[r2SCAN with HSE06 band edges] CoAl/AlGaSb2(001) (remark: this method failed a lab check: a barrier's change between two contacts on one III–V crystal; this method failed a lab check: a barrier's change between two nitrides or other such compounds on Si or Ge): electron barrier = 0.36 eV, hole barrier = 0.49 eV
[r2SCAN+rVV10 with HSE06 band edges] hexagonal Ti2AlC(0001) on a cubic SiGe(110) substrate (remark: this method failed a lab check: a barrier's change between two metals on one substrate): electron barrier = 0.66 eV, hole barrier = 0.35 eV